Simulation summary

[PBEsol] K2PbHgCl6 in R3: atomic volume = 30.0 Å3/atom
[PET-OMAD-S (machine-learned potential)] PdSnTe2 in R-3m: incompressibility = 67 GPa